A terbium atom occupying a magnesium lattice site in Mg3Cs4H10 [Cmce] (8f site at (0, 0.12, 0.84)) was studied in r2SCAN with HSE06 band edges (remark: 4f levels left out), where its transition level above valence band (+1/0) equals 2.99 eV, its transition level below conduction band (+1/0) equals 1.28 eV, its transition level above valence band (0/-1) equals 4.07 eV and its transition level below conduction band (0/-1) equals 0.20 eV.